First-principles data

With PBE, we obtain for Ta5MoN6 [P-6m2] (under biaxial strain of -1.2% in the (0001) plane) a near-Fermi-level density of states (DOS, window half-width ≈ 0.4 eV) of 0.186 states/eV per atom. Calculations on TaB2 [P63/mmc] with LDA yield a near-Fermi-level density of states (DOS, window half-width ≈ 0.4 eV) of 0.099 states/eV per atom. With r2SCAN, we obtain for FeCo3Pt2 [P3m1] a near-Fermi-level density of states (DOS, window half-width ≈ 0.4 eV) of 0.763 states/eV per atom, a DOS spin polarization near EF of -49.28 % and a largest local magnetic moment (spin contribution) of 3.096 μ_B. With GFN1-xTB (tight binding), we obtain for NbW2MoS8 [Pmm2] (+2% biaxial strain in (010), no Poisson relaxation) a near-Fermi-level density of states (DOS, window half-width ≈ 0.4 eV) of 0.311 states/eV per atom, a total energy per atom referenced to zero strain of 8.496 meV per atom and an average in-plane normal stress (+ tensile, − compressive) of 3.641 GPa. Calculations on W2NbCrN4 [P3m1] with AM05 yield a near-Fermi-level density of states (DOS, window half-width ≈ 0.4 eV) of 0.488 states/eV per atom. Calculations on Ta3Nb5N8 [Imm2] (under uniaxial strain of +1.2% in the [001] direction) with PBE yield a near-Fermi-level density of states (DOS, window half-width ≈ 0.4 eV) of 0.198 states/eV per atom, a total energy per atom referenced to zero strain of 2.326 meV per atom and an axial stress under uniaxial loading (tensile positive) of 5.871 GPa. With rVV10, we obtain for Ti2NbCo4Al5 [Pm] (under biaxial strain of -0.75% in the (100) plane) a near-Fermi-level density of states (DOS, window half-width ≈ 0.4 eV) of 0.786 states/eV per atom. With PBEsol, we obtain for Zr4Al3C6 [P63/mmc] (under 5 GPa) a near-Fermi-level density of states (DOS, window half-width ≈ 0.4 eV) of 0.096 states/eV per atom. With LDA, we obtain for W2GeSi3 [Cmmm] (under 7.5 GPa) a near-Fermi-level density of states (DOS, window half-width ≈ 0.4 eV) of 0.151 states/eV per atom. With PBE, we obtain for Ti8Si7Ge [P2/m] (+2.4% [100] uniaxial strain, lateral dimensions fixed) a near-Fermi-level density of states (DOS, window half-width ≈ 0.4 eV) of 0.644 states/eV per atom and an axial stress under uniaxial loading (tensile positive) of 3.366 GPa. With PBE, we obtain for Zr3Ni5Si8 [Pmm2] (at 2 GPa) a near-Fermi-level density of states (DOS, window half-width ≈ 0.4 eV) of 0.488 states/eV per atom. With PBEsol, we obtain for Ti2Ni [Fd-3m] (under 6 GPa) (remark: doubtful: the average over energy may be far from the value at the Fermi level itself, and can even change the other way) a near-Fermi-level density of states (DOS, window half-width ≈ 0.4 eV) of 1.429 states/eV per atom. Calculations on Hf2VN3 [Immm] (ferromagnetic configuration) with PBE yield a near-Fermi-level density of states (DOS, window half-width ≈ 0.4 eV) of 0.421 states/eV per atom, a DOS spin polarization near EF of 16.63 % and a largest local magnetic moment (spin contribution) of 1.299 μ_B. Calculations on Mo3VS2Te6 [Pmm2] (+3% biaxial strain in the (010) plane, other dimensions held) with rev-vdW-DF2 yield a near-Fermi-level density of states (DOS, window half-width ≈ 0.4 eV) of 0.388 states/eV per atom and an average in-plane normal stress (+ tensile, − compressive) of 4.324 GPa. Calculations on Ni2GeSi [Pmm2] (under uniaxial strain of -1.5% in the [100] direction) with PBEsol yield a near-Fermi-level density of states (DOS, window half-width ≈ 0.4 eV) of 0.288 states/eV per atom, a total energy per atom referenced to zero strain of 0.600 meV per atom and an axial stress under uniaxial loading (tensile positive) of -1.365 GPa. With PBEsol, we obtain for TaSiC2 [P3m1] (P3m1 chemical order, 25% hetero-pairs) a near-Fermi-level density of states (DOS, window half-width ≈ 0.4 eV) of 0.311 states/eV per atom and an energy per atom referenced to the P63mc atomic arrangement of -82.86 meV per atom. With PBE, we obtain for CrTiCN [Pmmm] (under biaxial strain of +2.4% in the (001) plane) a near-Fermi-level density of states (DOS, window half-width ≈ 0.4 eV) of 0.227 states/eV per atom, a largest local magnetic moment (spin contribution) of 2.303 μ_B, a total energy per atom referenced to zero strain of 18.48 meV per atom and an average in-plane normal stress (+ tensile, − compressive) of 12.53 GPa. Calculations on MoReSn2S8 [Pmm2] (+1% [001] uniaxial strain, lateral dimensions fixed) with LDA yield a near-Fermi-level density of states (DOS, window half-width ≈ 0.4 eV) of 0.362 states/eV per atom. Calculations on NiAg3In8 [C2] with PBEsol (remark: doubtful) yield a near-Fermi-level density of states (DOS, window half-width ≈ 0.4 eV) of 0.373 states/eV per atom. With PBE, we obtain for HfNbC2 [R-3m] a near-Fermi-level density of states (DOS, window half-width ≈ 0.4 eV) of 0.312 states/eV per atom and an energy per atom referenced to the P4/mmm atomic arrangement of -17.60 meV per atom. Calculations on InGaTeSe [P2/m] (under uniaxial strain of -0.8% in the [001] direction) with PBE yield a near-Fermi-level density of states (DOS, window half-width ≈ 0.4 eV) of 0.391 states/eV per atom, a total energy per atom referenced to zero strain of 0.256 meV per atom and an axial stress under uniaxial loading (tensile positive) of -0.245 GPa. With optB88-vdW, we obtain for AlB2As3 [P-6m2] (at 8 GPa) a near-Fermi-level density of states (DOS, window half-width ≈ 0.4 eV) of 0.262 states/eV per atom. Calculations on TaMn6Al3As3 [P-6m2] (-2.4% biaxial strain in the (0001) plane) with PBEsol yield a near-Fermi-level density of states (DOS, window half-width ≈ 0.4 eV) of 0.772 states/eV per atom, a DOS spin polarization near EF of 17.41 %, a largest local magnetic moment (spin contribution) of 1.818 μ_B, a total energy per atom referenced to zero strain of 21.27 meV per atom and an average in-plane normal stress (+ tensile, − compressive) of -10.50 GPa. With revPBE, we obtain for ZrWSn2Se4S4 [C2/m] (remark: doubtful: the average over energy may be far from the value at the Fermi level itself, and can even change the other way) a near-Fermi-level density of states (DOS, window half-width ≈ 0.4 eV) of 0.465 states/eV per atom.